Simulation summary

crystal & case & theory & remark & ¹⁷O QCC (C_Q) [MHz] \\
\hline
amorphous InGaZnO4 of low density (5.53 g/cm³) & O atom (bonded to 1 In, 1 Ga and 2 Zn; to 1 In, 1 Ga and 1 Zn without the defect; 3.95 Å from the defect) at an O vacancy (charge +2; the missing O was bonded to 1 In and 3 Zn; nearest metals Zn at 2.1 Å, In at 2.2 Å, Zn at 2.7 Å, Zn at 2.8 Å and Ga at 3.3 Å) & HSE06 on r2SCAN geometries & such values missed their lab check; a learned potential made the glass & -2.83 \\